Relaxed structures from a DFT study of Ba on Hf's site in HfZrO4 (P-1)

They can include metastable forms and reference structures, such as a clean host or a free molecule. Learned potentials proposed many of the starting structures, and made any amorphous part.

A periodic cell (BaHf11O48Zr12), relaxed in HSE06 with forces of up to 0.59 eV/Å left:
72
Lattice="-6.0065 5.1987 -5.2178 -6.0416 -5.2094 -5.2139 -3.3502 0.0228 10.493" pbc="T T T"
O -8.507 -0.909 -6.937
Zr -10.266 0.151 -6.738
Hf -7.325 2.846 -6.291
Hf -7.315 -2.364 -6.183
O -9.081 1.747 -6.084
O -10.985 -1.302 -5.316
O -6.329 -3.998 -5.176
O -11.372 1.255 -5.072
O -6.303 1.345 -5.085
O -8.096 3.56 -4.473
O -8.153 -1.725 -4.359
Hf -9.778 2.395 -4.192
Hf -9.862 -2.802 -4.13
Zr -12.086 -0.244 -3.694
Zr -6.972 -0.187 -3.652
O -8.62 0.938 -3.369
O -10.51 -1.37 -2.713
O -5.388 3.845 -2.69
O -10.925 1.28 -2.572
O -5.541 -1.164 -2.498
O -5.853 1.4 -2.457
O -5.896 -3.917 -2.371
O -2.662 -0.97 -1.906
O -7.797 -0.938 -1.757
O -7.731 4.294 -1.783
O -12.747 -0.865 -1.711
Zr -9.405 0.173 -1.479
Zr -14.449 0.241 -1.418
Zr -4.353 0.235 -1.447
Hf -6.476 -2.403 -1.06
Hf -6.542 2.824 -1.061
O -8.22 -3.449 -0.774
O -3.056 1.715 -0.821
O -8.227 1.691 -0.727
O -10.054 -1.317 -0.067
O -4.911 -1.256 -0.061
O -10.565 1.235 0.132
O -5.411 1.271 0.15
O -12.271 -1.936 0.935
O -7.188 -1.759 0.876
O -7.255 3.442 0.862
Hf -8.907 -2.785 1.123
Hf -8.96 2.326 1.172
Zr -0.826 -0.12 1.516
Zr -11.18 -0.301 1.599
Zr -6.043 -0.206 1.561
O -7.813 -4.391 1.787
O -12.938 0.508 1.831
O -7.773 0.852 1.842
O -2.612 0.926 1.828
O -4.461 -1.36 2.46
O -9.54 -1.331 2.566
O -9.586 3.94 2.591
O -4.943 1.344 2.746
O -10.026 -3.745 2.805
O -10.081 1.377 2.771
O -6.752 -0.855 3.49
Zr -3.318 0.303 3.666
Zr -8.51 0.242 3.763
Hf -5.568 -2.495 3.889
O -7.245 -3.426 4.212
Hf -5.59 2.788 4.182
O -7.335 1.762 4.445
O -3.943 -1.42 5.039
O -9.251 -1.089 5.179
O -9.062 3.949 5.193
O -4.439 1.205 5.376
O -5.238 -1.454 5.721
Hf -8.09 2.432 6.375
Ba -7.563 -2.481 6.532
O -7.01 0.747 7.017
Zr -5.122 0.144 7.072

A periodic cell (BaHf11O48Zr12, charge -2), relaxed in HSE06:
72
Lattice="-6.0065 5.1987 -5.2178 -6.0416 -5.2094 -5.2139 -3.3502 0.0228 10.493" pbc="T T T"
O -8.501 -0.9 -6.94
Zr -10.247 0.173 -6.72
Hf -7.348 -2.405 -6.274
Hf -7.33 2.842 -6.291
O -9.085 1.758 -6.052
O -10.928 -1.276 -5.301
O -6.404 -4.042 -5.226
O -6.277 1.351 -5.08
O -11.37 1.276 -5.03
O -8.076 3.496 -4.419
O -8.1 -1.778 -4.342
Hf -9.828 -2.824 -4.106
Hf -9.811 2.408 -4.132
Zr -12.058 -0.224 -3.667
Zr -6.974 -0.182 -3.666
O -8.637 0.898 -3.403
O -10.489 -1.36 -2.703
O -5.313 3.836 -2.7
O -10.905 1.338 -2.496
O -5.823 1.401 -2.481
O -5.549 -1.127 -2.449
O -5.945 -3.963 -2.303
O -7.806 -0.939 -1.767
O -2.55 -0.882 -1.819
O -7.623 4.305 -1.811
O -12.761 -0.869 -1.742
Zr -9.396 0.21 -1.475
Zr -4.261 0.227 -1.484
Zr -14.477 0.264 -1.466
Hf -6.465 2.823 -1.066
Hf -6.497 -2.384 -1.024
O -8.228 -3.449 -0.771
O -8.166 1.711 -0.782
O -3.092 1.782 -0.819
O -10.046 -1.288 -0.079
O -4.885 -1.262 -0.029
O -10.481 1.25 0.141
O -5.376 1.262 0.142
O -12.279 -1.855 0.894
O -7.21 -1.742 0.872
O -7.157 3.427 0.861
Hf -8.949 -2.811 1.124
Hf -8.946 2.423 1.097
Zr -0.843 -0.184 1.52
Zr -11.156 -0.255 1.592
Zr -6.04 -0.194 1.57
O -7.813 -4.404 1.749
O -7.766 0.879 1.812
O -2.619 0.859 1.792
O -12.893 0.547 1.876
O -9.551 -1.34 2.532
O -4.453 -1.339 2.518
O -9.547 3.885 2.572
O -10.05 -3.803 2.739
O -4.923 1.347 2.747
O -10.071 1.381 2.769
O -6.752 -0.817 3.482
Zr -3.302 0.225 3.715
Zr -8.506 0.272 3.733
Hf -5.526 -2.37 4.099
O -7.218 -3.453 4.179
Hf -5.569 2.809 4.168
O -7.312 1.764 4.441
O -3.736 -1.243 5.068
O -9.333 -1.052 5.089
O -9.064 3.947 5.181
O -4.48 1.271 5.348
O -5.864 -1.703 5.976
Hf -8.035 2.407 6.374
Ba -7.943 -2.63 6.469
Zr -5.075 -0.147 6.799
O -6.914 0.796 7.039

A periodic cell (BaHf11O48Zr12, charge -1, net moment 1 μB), relaxed in HSE06:
72
Lattice="-6.0065 5.1987 -5.2178 -6.0416 -5.2094 -5.2139 -3.3502 0.0228 10.493" pbc="T T T"
O -8.494 -0.889 -6.93
Zr -10.25 0.165 -6.729
Hf -7.322 2.849 -6.29
Hf -7.333 -2.385 -6.232
O -9.085 1.769 -6.077
O -10.954 -1.283 -5.306
O -6.346 -4.002 -5.193
O -11.368 1.268 -5.052
O -6.285 1.353 -5.085
O -8.075 3.524 -4.437
O -8.118 -1.754 -4.347
Hf -9.791 2.406 -4.164
Hf -9.843 -2.804 -4.119
Zr -12.072 -0.229 -3.682
Zr -6.97 -0.18 -3.661
O -8.628 0.913 -3.397
O -10.499 -1.357 -2.708
O -5.346 3.846 -2.692
O -5.543 -1.135 -2.468
O -10.91 1.322 -2.534
O -5.822 1.407 -2.474
O -5.915 -3.93 -2.343
O -7.797 -0.938 -1.761
O -2.581 -0.889 -1.831
O -7.67 4.311 -1.797
O -12.747 -0.855 -1.724
Zr -9.397 0.19 -1.481
Zr -4.296 0.235 -1.465
Zr -14.454 0.261 -1.44
Hf -6.502 2.826 -1.062
Hf -6.483 -2.388 -1.04
O -8.221 -3.45 -0.773
O -8.191 1.708 -0.765
O -3.08 1.769 -0.82
O -10.043 -1.315 -0.075
O -4.894 -1.254 -0.043
O -10.494 1.206 0.123
O -5.392 1.27 0.146
O -12.269 -1.896 0.918
O -7.197 -1.749 0.878
O -7.209 3.439 0.861
Hf -8.927 -2.795 1.123
Hf -8.972 2.378 1.13
Zr -0.829 -0.151 1.521
Zr -11.16 -0.279 1.594
Zr -6.043 -0.192 1.565
O -7.817 -4.397 1.768
O -12.909 0.519 1.849
O -7.771 0.868 1.824
O -2.616 0.891 1.807
O -4.449 -1.34 2.484
O -9.541 -1.343 2.551
O -9.548 3.91 2.591
O -4.929 1.354 2.744
O -10.049 -3.79 2.767
O -10.073 1.379 2.767
O -6.734 -0.821 3.504
Zr -8.504 0.263 3.748
Zr -3.311 0.269 3.683
Hf -5.52 -2.421 3.995
O -7.215 -3.431 4.19
Hf -5.578 2.804 4.174
O -7.325 1.773 4.441
O -3.827 -1.32 5.043
O -9.294 -1.064 5.13
O -9.057 3.958 5.194
O -4.465 1.244 5.354
O -5.597 -1.723 5.959
Hf -8.056 2.422 6.375
Ba -7.771 -2.559 6.493
Zr -5.076 -0.016 6.919
O -6.943 0.759 7.018

A periodic cell (BaHf11O48Zr12, charge +2), relaxed in DD-RSH-CAM with forces of up to 0.12 eV/Å left:
72
Lattice="-6.0065 5.1987 -5.2178 -6.0416 -5.2094 -5.2139 -3.3502 0.0228 10.493" pbc="T T T"
O -10.595 0.634 -8.521
O -8.551 -0.868 -7.148
Zr -10.24 0.041 -6.542
Hf -7.333 2.827 -6.309
Hf -7.346 -2.375 -6.181
O -9.068 1.675 -6.078
O -11.011 -1.338 -5.262
O -6.415 -3.994 -5.209
O -11.376 1.258 -5.08
O -6.27 1.353 -5.083
O -8.239 -1.607 -4.475
O -8.124 3.566 -4.526
Hf -9.785 2.393 -4.184
Hf -9.841 -2.818 -4.097
Hf -4.728 2.401 -4.097
Zr -12.111 -0.267 -3.662
Zr -6.972 -0.181 -3.661
O -8.592 0.973 -3.343
O -10.535 -1.38 -2.694
O -10.902 1.262 -2.565
O -5.427 3.731 -2.628
O -5.657 -4.041 -2.475
O -5.547 -1.182 -2.491
O -5.853 1.323 -2.445
O -2.667 -0.994 -1.944
O -7.734 4.244 -1.863
O -12.822 -0.956 -1.792
O -7.832 -0.999 -1.839
Zr -9.386 0.17 -1.507
Zr -4.331 0.249 -1.436
Zr -14.449 0.254 -1.384
Hf -6.556 2.781 -1.066
Hf -6.478 -2.295 -0.996
O -3.066 1.737 -0.795
O -8.084 -3.531 -0.737
O -8.213 1.628 -0.688
O -10.03 -1.333 -0.072
O -4.904 -1.249 -0.049
O -10.557 1.218 0.171
O -5.383 1.274 0.177
O -12.375 -1.664 0.843
O -7.23 -1.636 0.783
O -7.308 3.513 0.79
Hf -8.86 -2.821 1.108
Hf -8.935 2.343 1.176
Zr -10.998 -0.346 1.539
Zr -0.829 -0.224 1.461
Zr -6.023 -0.177 1.591
O -7.738 -4.298 1.888
O -7.716 0.935 1.925
O -2.523 0.977 1.864
O -4.48 -1.365 2.448
O -9.529 -1.317 2.506
O -9.594 3.937 2.583
O -9.991 -3.727 2.797
O -4.895 1.32 2.773
O -10.085 1.351 2.761
O -6.812 -0.952 3.456
Zr -3.255 0.297 3.66
Zr -8.48 0.265 3.778
Hf -5.559 -2.514 3.884
Hf -5.596 2.806 4.173
O -7.14 -3.573 4.385
O -7.253 1.682 4.539
O -3.925 -1.44 4.999
O -9.273 -1.09 5.155
O -9.085 3.933 5.186
O -4.367 1.233 5.391
O -5.191 -1.39 5.65
Ba -7.46 -2.296 6.501
Zr -5.069 0.149 7.077
O -6.924 0.849 7.095

A periodic cell (BaHf11O48Zr12, charge +1, net moment 1 μB), relaxed in DD-RSH-CAM with forces of up to 0.16 eV/Å left:
72
Lattice="-6.0065 5.1987 -5.2178 -6.0416 -5.2094 -5.2139 -3.3502 0.0228 10.493" pbc="T T T"
O -8.538 -0.9 -7.028
Zr -10.311 0.123 -6.654
Hf -7.336 2.844 -6.297
Hf -7.343 -2.355 -6.189
O -9.09 1.717 -6.11
O -11.001 -1.304 -5.304
O -6.338 -3.983 -5.161
O -11.357 1.244 -5.051
O -6.288 1.353 -5.085
O -8.114 3.572 -4.503
O -8.184 -1.673 -4.408
Hf -9.781 2.403 -4.19
Hf -9.854 -2.809 -4.116
Hf -4.743 2.419 -4.113
Zr -12.092 -0.249 -3.668
Zr -6.975 -0.178 -3.666
O -8.607 0.962 -3.355
O -10.525 -1.373 -2.703
O -5.373 3.874 -2.691
O -10.911 1.276 -2.552
O -5.548 -1.142 -2.516
O -5.844 1.414 -2.455
O -5.843 -3.929 -2.344
O -2.678 -0.983 -1.933
O -7.81 -0.962 -1.799
O -7.739 4.272 -1.82
O -12.773 -0.892 -1.732
Zr -9.387 0.177 -1.492
Zr -14.45 0.243 -1.4
Zr -4.348 0.244 -1.448
Hf -6.482 -2.388 -1.064
Hf -6.557 2.818 -1.059
O -3.052 1.711 -0.789
O -8.189 -3.489 -0.745
O -8.22 1.676 -0.707
O -10.037 -1.325 -0.06
O -4.922 -1.263 -0.076
O -10.546 1.216 0.157
O -5.396 1.275 0.161
O -7.197 -1.735 0.846
O -7.272 3.47 0.837
O -12.31 -1.809 0.909
Hf -8.878 -2.818 1.125
Hf -8.948 2.337 1.178
Zr -0.841 -0.127 1.511
Zr -11.04 -0.329 1.57
Zr -6.047 -0.202 1.557
O -13.034 0.392 1.671
O -7.793 -4.376 1.832
O -7.758 0.88 1.876
O -2.585 0.956 1.863
O -4.475 -1.359 2.448
O -9.534 -1.335 2.554
O -9.596 3.932 2.596
O -10.02 -3.753 2.815
O -4.924 1.336 2.759
O -10.081 1.357 2.769
O -6.765 -0.871 3.468
Zr -3.311 0.298 3.67
Zr -8.484 0.251 3.778
Hf -5.577 -2.49 3.887
Hf -5.587 2.796 4.179
O -7.228 -3.449 4.255
O -7.303 1.741 4.492
O -3.984 -1.429 5.048
O -9.252 -1.091 5.17
O -9.086 3.953 5.194
O -4.426 1.221 5.387
O -5.258 -1.456 5.714
Ba -7.603 -2.516 6.554
Zr -5.112 0.137 7.072
O -6.966 0.821 7.063

A periodic cell (BaHf11O48Zr12), relaxed in DD-RSH-CAM with forces of up to 0.37 eV/Å left:
72
Lattice="-6.0065 5.1987 -5.2178 -6.0416 -5.2094 -5.2139 -3.3502 0.0228 10.493" pbc="T T T"
O -8.528 -0.941 -6.964
Zr -10.263 0.154 -6.735
Hf -7.331 2.843 -6.288
Hf -7.331 -2.368 -6.186
O -9.067 1.724 -6.057
O -10.995 -1.305 -5.322
O -6.322 -3.999 -5.177
O -11.363 1.26 -5.063
O -6.295 1.35 -5.076
O -8.103 3.574 -4.486
O -8.165 -1.708 -4.378
Hf -9.775 2.396 -4.19
Hf -9.858 -2.804 -4.126
Zr -12.089 -0.244 -3.698
Zr -6.979 -0.186 -3.656
O -8.609 0.953 -3.348
O -10.528 -1.37 -2.722
O -5.396 3.857 -2.699
O -10.913 1.271 -2.561
O -5.557 -1.143 -2.496
O -5.887 -3.92 -2.362
O -5.843 1.406 -2.45
O -2.664 -0.978 -1.916
O -7.815 -0.955 -1.785
O -7.741 4.278 -1.806
O -12.771 -0.894 -1.744
Zr -9.399 0.169 -1.478
Zr -14.448 0.232 -1.422
Zr -4.351 0.236 -1.445
Hf -6.48 -2.396 -1.064
Hf -6.545 2.824 -1.063
O -8.206 -3.468 -0.758
O -3.051 1.698 -0.791
O -8.213 1.67 -0.712
O -10.062 -1.321 -0.078
O -4.918 -1.263 -0.064
O -10.544 1.234 0.141
O -5.398 1.268 0.161
O -7.208 -1.732 0.845
O -7.271 3.468 0.835
O -12.293 -1.894 0.901
Hf -8.907 -2.787 1.119
Hf -8.951 2.322 1.169
Zr -0.832 -0.119 1.514
Zr -11.18 -0.306 1.597
Zr -6.046 -0.211 1.561
O -7.797 -4.367 1.81
O -12.906 0.537 1.87
O -7.752 0.874 1.865
O -2.598 0.942 1.852
O -4.477 -1.362 2.453
O -9.553 -1.332 2.555
O -9.599 3.939 2.584
O -10.02 -3.753 2.808
O -4.929 1.334 2.757
O -10.061 1.373 2.778
O -6.775 -0.887 3.465
Zr -3.307 0.304 3.669
Zr -8.507 0.242 3.761
Hf -5.568 -2.499 3.887
O -7.221 -3.468 4.236
Hf -5.597 2.788 4.178
O -7.32 1.732 4.47
O -3.956 -1.424 5.035
O -9.275 -1.081 5.162
O -9.072 3.947 5.187
O -4.425 1.211 5.383
O -5.238 -1.435 5.694
Hf -8.089 2.432 6.376
Ba -7.573 -2.461 6.535
Zr -5.118 0.138 7.07
O -6.981 0.792 7.058

A periodic cell (BaHf11O48Zr12, charge -2), relaxed in DD-RSH-CAM:
72
Lattice="-6.0065 5.1987 -5.2178 -6.0416 -5.2094 -5.2139 -3.3502 0.0228 10.493" pbc="T T T"
O -8.518 -0.938 -6.965
Zr -10.242 0.17 -6.718
Hf -7.351 -2.41 -6.272
Hf -7.335 2.841 -6.292
O -9.069 1.731 -6.023
O -10.936 -1.28 -5.311
O -6.395 -4.045 -5.224
O -6.268 1.354 -5.071
O -11.359 1.277 -5.018
O -8.115 -1.757 -4.362
O -8.089 3.518 -4.442
Hf -9.826 -2.827 -4.103
Hf -9.809 2.407 -4.13
Zr -12.06 -0.226 -3.668
Zr -6.981 -0.181 -3.666
O -8.617 0.923 -3.375
O -10.504 -1.358 -2.71
O -5.325 3.845 -2.713
O -5.561 -1.117 -2.453
O -10.889 1.333 -2.487
O -5.806 1.405 -2.472
O -5.931 -3.969 -2.291
O -7.823 -0.96 -1.792
O -12.78 -0.897 -1.77
O -2.571 -0.908 -1.841
O -7.637 4.284 -1.835
Zr -9.389 0.211 -1.471
Zr -4.26 0.228 -1.483
Zr -14.472 0.261 -1.469
Hf -6.466 2.825 -1.07
Hf -6.502 -2.383 -1.026
O -8.15 1.69 -0.76
O -3.078 1.754 -0.791
O -8.214 -3.472 -0.75
O -10.056 -1.29 -0.09
O -4.897 -1.268 -0.037
O -10.468 1.255 0.153
O -5.365 1.263 0.152
O -7.226 -1.717 0.846
O -7.168 3.451 0.835
O -12.297 -1.824 0.867
Hf -8.945 -2.811 1.124
Hf -8.939 2.425 1.095
Zr -0.848 -0.184 1.518
Zr -11.158 -0.259 1.593
Zr -6.044 -0.195 1.568
O -7.796 -4.383 1.77
O -7.748 0.904 1.836
O -2.601 0.881 1.818
O -12.868 0.575 1.908
O -9.563 -1.339 2.523
O -4.47 -1.338 2.51
O -9.567 3.889 2.561
O -10.035 -3.806 2.743
O -4.908 1.34 2.757
O -10.055 1.379 2.777
O -6.772 -0.841 3.452
Zr -3.296 0.221 3.719
Zr -8.503 0.272 3.733
Hf -5.531 -2.37 4.097
O -7.2 -3.485 4.203
Hf -5.573 2.807 4.167
O -7.298 1.737 4.465
O -3.746 -1.253 5.055
O -9.343 -1.05 5.081
O -9.078 3.942 5.17
O -4.469 1.275 5.359
O -5.894 -1.656 5.943
Hf -8.034 2.41 6.374
Ba -7.941 -2.63 6.469
Zr -5.082 -0.141 6.804
O -6.894 0.832 7.071

A periodic cell (BaHf11O48Zr12, charge -1, net moment 1 μB), relaxed in DD-RSH-CAM with forces of up to 0.16 eV/Å left:
72
Lattice="-6.0065 5.1987 -5.2178 -6.0416 -5.2094 -5.2139 -3.3502 0.0228 10.493" pbc="T T T"
O -8.509 -0.928 -6.953
Zr -10.244 0.164 -6.727
Hf -7.327 2.849 -6.29
Hf -7.337 -2.389 -6.23
O -9.069 1.743 -6.048
O -10.963 -1.286 -5.315
O -6.342 -4.008 -5.194
O -6.276 1.357 -5.077
O -11.358 1.271 -5.041
O -8.088 3.543 -4.458
O -8.132 -1.733 -4.367
Hf -9.789 2.405 -4.162
Hf -9.841 -2.805 -4.115
Zr -12.074 -0.231 -3.683
Zr -6.977 -0.177 -3.661
O -8.611 0.938 -3.369
O -10.512 -1.355 -2.715
O -5.357 3.855 -2.704
O -5.554 -1.123 -2.471
O -10.895 1.317 -2.523
O -5.806 1.412 -2.465
O -5.904 -3.936 -2.332
O -2.599 -0.913 -1.851
O -7.814 -0.959 -1.787
O -12.766 -0.884 -1.751
O -7.684 4.293 -1.821
Zr -9.389 0.19 -1.476
Zr -4.296 0.237 -1.463
Zr -14.45 0.257 -1.442
Hf -6.504 2.83 -1.067
Hf -6.488 -2.386 -1.043
O -8.208 -3.471 -0.754
O -3.068 1.743 -0.792
O -8.173 1.686 -0.744
O -10.053 -1.317 -0.085
O -4.904 -1.259 -0.052
O -10.478 1.209 0.136
O -5.381 1.27 0.156
O -7.221 3.463 0.834
O -12.288 -1.863 0.89
O -7.213 -1.723 0.851
Hf -8.924 -2.795 1.121
Hf -8.964 2.378 1.128
Zr -0.835 -0.151 1.519
Zr -11.162 -0.282 1.595
Zr -6.046 -0.194 1.563
O -7.799 -4.375 1.788
O -7.753 0.893 1.847
O -2.601 0.914 1.832
O -12.886 0.548 1.88
O -9.552 -1.342 2.543
O -4.468 -1.342 2.476
O -9.565 3.913 2.582
O -10.036 -3.794 2.77
O -4.914 1.347 2.754
O -10.056 1.379 2.774
O -6.755 -0.848 3.475
Zr -8.502 0.265 3.746
Zr -3.305 0.268 3.686
Hf -5.527 -2.426 3.99
O -7.197 -3.464 4.213
Hf -5.583 2.802 4.173
O -7.311 1.745 4.465
O -3.834 -1.335 5.03
O -9.307 -1.058 5.121
O -9.07 3.953 5.184
O -4.451 1.246 5.368
O -5.61 -1.683 5.928
Hf -8.056 2.426 6.375
Ba -7.777 -2.558 6.49
Zr -5.077 -0.01 6.931
O -6.922 0.798 7.052
